InP in F-43m, cleavage fracture along a (110) sheet of H_i defects, H sheet, 2.03 per nm² or 1 per 2 primitive cells of the plane, charge-balanced cell, cut between atomic planes 2.09 Å apart, In and P outermost on either side, H still inside the crystal prior to cleavage | DFT (r2SCAN) | Bader charge of H: -0.42 e | shortest H-P distance: 1.453 Å | magnetic moment of H: 0.06 μB | expansion normal to the sheet: 0.12 Å
V_O filled by one H in amorphous In-Hf-O, In:Hf = 5:1, H bound to In/Hf at 1.91/2.14 Å, q = 0, no O closer to H than the one at 2.32 Å | DFT (r2SCAN) (remark: a learned potential made the glass) | Bader charge of H: -0.52 e